Within r2SCAN, Sr4ZnFeN4 (space group C2/m, No. 12) is found to have a V/N of 20.2 A^3/atom.
Within r2SCAN, Ca3ScMoO6 (space group R-3c, No. 167) is found to have a largest local moment of 1.42 μ_B, a μ_0M_s of 0.00 T and an E(lowest non-FM order) − E(FM) of -78 meV per magnetic atom.